Computed values

crystal; space group; functional; remark; E_form [eV atom⁻¹]
ordered Sn0.5Ge0.25Si0.25; P-3m1, #164; DFT (PBEsol); -; 0.2
RbTlCdSe2; C2/m, #12; PET-OMat-S+D3(BJ) (machine-learned potential); -; -0.7
BaMgAu2Zn; I-4m2, #119; TM; doubtful: it includes the strain energy of another functional's geometry; -0.4
HfMoO5; Pm; DFT (r2SCAN); -; -2.7
FeAu4; I4/mmm, #139; hybrid DFT (HSE06); doubtful: it includes the strain energy of another functional's geometry; 0.0
LaMoO4; I41/amd, #141; MS0; doubtful: it includes the strain energy of another functional's geometry; -2.8
Mn2Zr3S8; C2/m, #12; DFT (PBEsol); -; -1.2
RuFeAl2; Fm-3m, #225; MS-PBEl; doubtful: it includes the strain energy of another functional's geometry; -0.5
Th4CuAg3As4O4; I-42m, #121; DFT (r2SCAN); -; -2.1
Co3PtNi3; P63/m; DFT (r2SCAN); -; 0.0
TiMo2NbTe8; Pmm2, #25; r2SCAN+rVV10; -; -0.4
Pb5SnTe6; C2/m; BEEF-vdW; doubtful: it includes the strain energy of another functional's geometry; -0.4
Cs2ThIBr5; I4mm, #107; BEEF-vdW; -; -2.0
Sc2Cu3AgAl6; P-6m2; OFR2; doubtful: it includes the strain energy of another functional's geometry; -0.3
Nb4Mo3WB4; Cm, #8; DFT (r2SCAN); -; -0.6
La2IrRh2Hg; C2/m, #12; DFT (r2SCAN); -; -0.6